monoclinic HfO2, Cu_{i}-Sc_{Hf} complex, charge +1, spin 1/2, about C1 symmetry, nucleus: Cu with 4 O at 1.90 to 1.93 Å, 1 Sc at 2.51 Å and 1 Hf at 2.59 Å, part of the defect and with the most spin by PBEsol on HSE06 geometries (remark: transition-metal guests' couplings missed their lab check; the orbital term is left out, and may be large) => dipolar ⁶³Cu hyperfine coupling A_dip (A∥ = A_iso + 2A_dip) -206 MHz
Zn at the Σ7 (321)[-111] symmetric tilt grain boundary in fcc Ir, substituting for Ir, 3.62 solute atoms per nm² by LAK + Landauer transport (remark: the same calculation in r2SCAN missed its lab check on pure metals' clean boundaries; may not be converged) => ΔRA relative to the clean boundary 0.019 fΩ m², AR 0.836 fΩ m², mean reflection coefficient for electrons 62.2 %, Landauer conductance divided by cross-sectional area 0.7450 ×10¹⁵ S/m²
P42/nmc-phase ZrO2 whose cation sites are 6.25% Y and whose anion sites are 3.12% H, 0 GPa, Zr30Y2O62H2 quasirandom supercell, single configuration by PBEsol (remark: the same calculation in r2SCAN+rVV10 missed its lab check) => average clamped static dielectric constant 46.5, minimum principal value of the static relative permittivity tensor at fixed strain 20.9, intermediate principal clamped static permittivity ε^S 57.3, highest principal static relative permittivity at constant strain 61.4
HfSiO4 [I4_1/amd], V_{O}-N_{O} complex, minimum-energy configuration at every charge state by HSE06 (remark: its two charges lie on unlike sites or axes; not checked against measurements) => (+/-) thermodynamic transition level above the valence band edge 3.78 eV, shift per unit pressure of the (+1/-1) defect level measured from the valence band edge, ET − EV -10 meV/GPa, pressure coefficient of the depth of the (+1/-1) charge transition level below the conduction band edge 34 meV/GPa